At the transition-state theory on optB88-vdW//r²SCAN+rVV10 level, the reaction O-H* + MoOF4 → O-MoF4(OH)* on methylated a-SiO₂ representing SiOCH, with surface densities of 2.8 nm⁻² for Si-CH₃ and 1.4 nm⁻² for OH (1.45 nm² cell, gas at 10 Pa) (remark: r2SCAN+rVV10 missed its lab check on sticking probabilities; a higher saddle may lie on the way; an unconfirmed saddle; one patch of a glass that a learned potential made; the slab may have a lower form; with estimated vibrations) shows a common logarithm of the forward reaction rate coefficient (per second, from the adsorbed state) at 250 °C of -0.3.

At the transition-state theory on optB88-vdW//r²SCAN+rVV10 level, the reaction [C4H9S]* + InMe3 → Me* + [C4H9S]InMe2* (InMe3 = trimethylindium) at a full inhibitor layer of butanethiol (bound by BuSH → C4H9S* + ½ H2; 5.9 per nm²), less one molecule per cell, on bare Mo(110) (1.54 nm² cell, gas at 10 Pa) (remark: not checked against measurements; from a constrained structure, not a true saddle; with estimated vibrations) shows a common logarithm of the forward reaction rate coefficient (per second, from the adsorbed state) at 250 °C of 9.3.

According to transition-state theory on ωB97M-V//r²SCAN+rVV10, the reaction NH2* + AcOH → OAc* + NH3 (AcOH = acetic acid) on AlN(0001) fully covered by NH₂ and NH₃ in a 3:1 ratio, one per top Al site (1.00 nm² cell, gas at 10 Pa) (remark: r2SCAN+rVV10 missed its lab check on sticking probabilities; a lower path may exist; the polar slab has an unscreened field; with estimated vibrations) has a common logarithm of the forward reaction rate coefficient (per second, from the adsorbed state) at 250 °C of -14.6.

At the transition-state theory on HSE06-D3(BJ)//r²SCAN+rVV10 level, the reaction SiH2I2 → SiH2I* + I* on a-Si₃N₄ with 4.3 NH₂/nm² and 4.3 NH/nm² (1.16 nm² cell, gas at 10 Pa) (remark: r2SCAN+rVV10 missed its lab check on sticking probabilities; its edge-sharing tetrahedra may be unusually reactive; one patch of a glass that a learned potential made; the adsorbed molecule has a nearly broken bond; the slab has a lower form; with estimated vibrations) shows a common logarithm of the forward reaction rate coefficient (per second, from the adsorbed state) at 250 °C of 2.1.

According to transition-state theory on rev-vdW-DF2//r²SCAN+rVV10, the reaction HfCp(NMe2)3 → Hf(C5H5)(NMe2)2* + NMe2* (HfCp(NMe2)3 = (cyclopentadienyl)tris(dimethylamido)hafnium) at a full inhibitor layer of diethyl sulfide (bound by Et2S → C2H5S* + C2H5*; 2.7 per nm²) on W (110), bare (1.48 nm² cell, gas at 10 Pa) (remark: not checked against measurements; from a constrained structure, not a true saddle; the inhibitors move aside, over an unknown barrier; with estimated vibrations) has a common logarithm of the forward reaction rate coefficient (per second, from the adsorbed state) at 250 °C of -16.9.

At the transition-state theory on rev-vdW-DF2//r²SCAN+rVV10 level, the reaction Ge-H* + SiMe3(NMe2) → Ge-NMe2* + SiHMe3 (SiMe3(NMe2) = (dimethylamino)trimethylsilane) on H-passivated Ge(100)-2×1 with each dimer atom bonded to one H (1.28 nm² cell, gas at 10 Pa) (remark: this method missed its lab check on sticking probabilities; with estimated vibrations) shows a common logarithm of the forward reaction rate coefficient (per second, from the adsorbed state) at 250 °C of -4.3.

At the transition-state theory on rev-vdW-DF2//r²SCAN+rVV10 level, the reaction Hacac → acac* + H* (by O-H scission; Hacac = acetylacetone (enol)) on amorphous Al2O3 with 7.2 OH per nm² (1.11 nm² cell, gas at 10 Pa) (remark: this method missed its lab check on sticking probabilities; a lower path may exist; one patch of a glass that a learned potential made; the slab has a lower form; with estimated vibrations) shows a common logarithm of the forward reaction rate coefficient (per second, from the adsorbed state) at 250 °C of 4.1.

According to transition-state theory on rev-vdW-DF2//r²SCAN+rVV10, the reaction AlMe3 → AlMe2* + Me* (AlMe3 = trimethylaluminium) on pristine TiN(100) (1.16 nm² cell, gas at 10 Pa) (remark: this method missed its lab check on sticking probabilities; with estimated vibrations) has a common logarithm of the forward reaction rate coefficient (per second, from the adsorbed state) at 250 °C of -0.9.

At the transition-state theory on optB88-vdW//r²SCAN+rVV10 level, the reaction Ru(tmm)(CO)3 → Ru(tmm)(CO)2* + CO* (Ru(tmm)(CO)3 = tricarbonyl(trimethylenemethane)ruthenium) at a full inhibitor layer of hexanethiol (bound by HexSH → C6H13S* + ½ H2; 6.1 per nm²), less one molecule per cell, on bare Cu(111) (1.48 nm² cell, gas at 10 Pa) (remark: not checked against measurements; an unconfirmed saddle; the inhibitors move aside, over an unknown barrier; with estimated vibrations) shows a common logarithm of the forward reaction rate coefficient (per second, from the adsorbed state) at 250 °C of -16.6.

At the transition-state theory on HSE06-D3(BJ)//r²SCAN+rVV10 level, the reaction O-H* + HfCpCl3 → O-Hf(C5H5)Cl2* + HCl (HfCpCl3 = trichloro(cyclopentadienyl)hafnium) at a full inhibitor layer of (dimethylamino)trimethylsilane (bound by SiMe3(NMe2) + H* → SiC3H9* + C2H7N; 2.5 per nm²) on amorphous HfO₂ with 6.7×10¹⁴ OH/cm² (1.19 nm² cell, gas at 10 Pa) (remark: not checked against measurements; from a constrained structure, not a true saddle; one patch of a glass that a learned potential made; with estimated vibrations) shows a common logarithm of the forward reaction rate coefficient (per second, from the adsorbed state) at 250 °C of -3.8.

According to transition-state theory on optB88-vdW//r²SCAN+rVV10, the reaction [C4H9S]* + HfCp(OMe)3 → OMe* + [C4H9S]Hf(C5H5)(OMe)2 (HfCp(OMe)3 = (cyclopentadienyl)trimethoxohafnium) at a full inhibitor layer of butanethiol (bound by BuSH → C4H9S* + ½ H2; 5.7 per nm²) on Ru (0001), bare (1.57 nm² cell, gas at 10 Pa) (remark: not checked against measurements; from a constrained structure, not a true saddle; with estimated vibrations) has a common logarithm of the forward reaction rate coefficient (per second, from the adsorbed state) at 250 °C of -56.0.

At the transition-state theory on optB88-vdW//r²SCAN+rVV10 level, the reaction Ru(tmm)(CO)3 → C7H5O3Ru* + H* (by C-H scission; Ru(tmm)(CO)3 = tricarbonyl(trimethylenemethane)ruthenium) at a full inhibitor layer of trimethoxy(propyl)silane (bound by Si(nPr)(OMe)3 → SiC6H15O3* + ½ H2; 1.8 per nm²) on Pt (111), bare (1.67 nm² cell, gas at 10 Pa) (remark: not checked against measurements; an unconfirmed saddle; with estimated vibrations) shows a common logarithm of the forward reaction rate coefficient (per second, from the adsorbed state) at 250 °C of -3.2.

At the transition-state theory on rev-vdW-DF2//r²SCAN+rVV10 level, the reaction O-[C3H9Si]* + MoO2Cl2 → O-MoOCl2(O[C3H9Si])* at a full inhibitor layer of (dimethylamino)trimethylsilane (bound by SiMe3(NMe2) + H* → SiC3H9* + C2H7N; 2.7 per nm²), less one molecule per cell, on amorphous MoO₃ slab with a surface OH density of 4.1 per nm², modeling the native oxide on molybdenum (1.46 nm² cell, gas at 10 Pa) (remark: not checked against measurements; from a constrained structure, not a true saddle; one patch of a glass that a learned potential made; with estimated vibrations) shows a common logarithm of the forward reaction rate coefficient (per second, from the adsorbed state) at 400 °C of -4.2.

At the transition-state theory on rev-vdW-DF2//r²SCAN+rVV10 level, the reaction EtOH → OEt* + H* (by O-H scission; EtOH = ethanol) on hydroxylated monoclinic ZrO₂(1̄11) with 4.5 bridging OH nm⁻² (1.33 nm² cell, gas at 10 Pa) (remark: this method missed its lab check on sticking probabilities; a lower path may exist; includes a rearrangement of the surface; with estimated vibrations) shows a common logarithm of the forward reaction rate coefficient (per second, from the adsorbed state) at 250 °C of 8.6.

At the transition-state theory on rev-vdW-DF2//r²SCAN+rVV10 level, the reaction AlMe2(OiPr) → AlMe(OiPr)* + Me* (AlMe2(OiPr) = isopropoxodimethylaluminium) on Cu₂O(100) with 5.6 bridging OH/nm² (model of native copper oxide) (1.43 nm² cell, gas at 10 Pa) (remark: this method missed its lab check on sticking probabilities; includes a rearrangement of the surface; with estimated vibrations) shows a common logarithm of the forward reaction rate coefficient (per second, from the adsorbed state) at 250 °C of 3.1.

At the transition-state theory on optB88-vdW//r²SCAN+rVV10 level, the reaction MoCl5 → MoCl4* + Cl* at a full inhibitor layer of aniline (bound by aniline + OH* → C6H6N* + H2O; 3.9 per nm²), less one molecule per cell, on amorphous Ta₂O₅ with 4.7×10¹⁴ OH/cm² (1.27 nm² cell, gas at 10 Pa) (remark: not checked against measurements; an unconfirmed saddle; one patch of a glass that a learned potential made; the adsorbed precursor is ionized, so this holds only at about one per cell; the slab has a lower form; with estimated vibrations) shows a common logarithm of the forward reaction rate coefficient (per second, from the adsorbed state) at 400 °C of 7.0.